Simulation summary

crystal; case; method; remark; result
a-GaZnO (Ga:Zn = 1:1); "Zn atom (bonded to 4 O; 2.57 Å from the defect) at interstitial H (charge +1; as a hydroxyl; nearest metals Ga at 2.4 Å, Zn at 2.6 Å, Ga at 2.7 Å, Zn at 2.9 Å and Ga at 3.1 Å)"; HSE06 on r2SCAN geometries; "such values missed their lab check; a learned potential made the glass"; ⁶⁷Zn quadrupolar coupling constant C_Q 7.2 MHz
amorphous In-Ga-Zn oxide (In:Ga:Zn = 4:1:1); "Zn atom (bonded to 4 O and 1 H; to 4 O without the defect; 1.84 Å from the defect) at interstitial H (charge -1; as H on metal; nearest metals Ga at 1.6 Å, Zn at 1.8 Å, In at 2.5 Å, Zn at 2.7 Å and Ga at 3.1 Å)"; r²SCAN; "such values missed their lab check; a learned potential made the glass; usually not the lowest form at this charge; includes a lasting rearrangement of the glass"; "⁶⁷Zn quadrupolar coupling constant C_Q -17.6 MHz; asymmetry parameter of the nuclear quadrupole interaction 0.44"
a-InZnO (In:Zn = 1:5); "Zn atom (bonded to 4 O; 3.87 Å from the defect) (the lower in coupling of 2 such) at interstitial H (charge +1; as a hydroxyl; nearest metals Zn at 2.4 Å, Zn at 2.4 Å, Zn at 2.6 Å, Zn at 2.6 Å and In at 2.7 Å)"; HSE06 on r2SCAN geometries; "such values missed their lab check; a learned potential made the glass; the sign means little, as η is near 1"; ⁶⁷Zn quadrupolar coupling constant C_Q -24.0 MHz
a-GaZnO (Ga:Zn = 1:5); "Zn atom (bonded to 4 O; 3.35 Å from the defect) at an O vacancy holding two H (charge 0; as two H on metals; the missing O was bonded to 2 Ga and 1 Zn; nearest metals Ga at 1.8 Å, Zn at 2.0 Å, Ga at 2.8 Å, Zn at 3.2 Å and Zn at 3.3 Å)"; r²SCAN; "such values missed their lab check; a learned potential made the glass; includes a lasting rearrangement of the glass"; "⁶⁷Zn quadrupolar coupling constant C_Q -19.0 MHz; asymmetry parameter of the nuclear quadrupole interaction 0.32"